(210)-oriented SrBaSb3 surface (Pnna, no. 52) by r2SCAN+rVV10 => vacuum work function 3.1 eV
(010)-oriented ordered W0.5Mo0.5 surface (Cmmm, no. 65) by r2SCAN => vacuum work function 4.7 eV
(1-11)-oriented Ni7CoSi8 surface (P-1, no. 2), non-spin-polarized by PBEsol => vacuum work function 4.8 eV
(22-43)-oriented Ti8Sb surface (R-3, no. 148) by r2SCAN => vacuum work function 3.2 eV
(011)-oriented HgLa3O surface (Imma, no. 74) by r2SCAN+rVV10 => vacuum work function 3.2 eV
Sc4AgZn3 (R-3m), (02-21) surface by r2SCAN => vacuum work function 3.4 eV
(210)-oriented MnV6Si surface (Pm-3, no. 200) by r2SCAN => vacuum work function 4.0 eV
(31-1)-oriented Mo2Hf2C3 surface (C2/m, no. 12) by r2SCAN => vacuum work function 3.8 eV
(011)-oriented ZnRhZr surface (Cmcm, no. 63) by r2SCAN => vacuum work function 3.8 eV
(212)-oriented Sn2AgSc surface (P4/mmm, no. 123) by r2SCAN => vacuum work function 4.1 eV
(211)-oriented HgZr3 surface (Pm-3n, no. 223) by r2SCAN => vacuum work function 3.6 eV
(121)-oriented Pt4Ba3Sb4 surface (Immm, no. 71) by r2SCAN+rVV10 => vacuum work function 3.4 eV
(211)-oriented Heusler VFe2Si surface by r2SCAN => vacuum work function 4.1 eV
(0001)-oriented Hf6C surface (P-31m, no. 162) by LDA => vacuum work function 4.5 eV
(111)-oriented AuReTa6 surface (Pm-3, no. 200) by r2SCAN+rVV10 => vacuum work function 4.0 eV
Ga (Cmce), (131) surface by r2SCAN+rVV10 => vacuum work function 4.5 eV [lab value: Ga (Cmce): work function 4.2 eV (metallic)]
Ti4Pb (I4/m), (121) surface by r2SCAN => vacuum work function 4.2 eV
(010)-oriented Bi2Ir surface (P2_1/c, no. 14) by r2SCAN+rVV10 => vacuum work function 4.4 eV
(100)-oriented C15 Co2Zr surface (Fd-3m, no. 227) by r2SCAN => vacuum work function 3.7 eV
(10-10)-oriented zirconium monosulfide surface (P6_3/mmc, no. 194) by r2SCAN+rVV10 => vacuum work function 3.7 eV
(010)-oriented Pd4RbS2 surface (Cmmm, no. 65) by r2SCAN => vacuum work function 1.3 eV
(110)-oriented Mn3Mo3B8 surface (Pmm2, no. 25) by r2SCAN => vacuum work function 4.7 eV
(116)-oriented CoFe2 surface (I4/mmm, no. 139) by r2SCAN => vacuum work function 4.1 eV
(110)-oriented half-Heusler SnAuMg surface by r2SCAN+rVV10 => vacuum work function 4.4 eV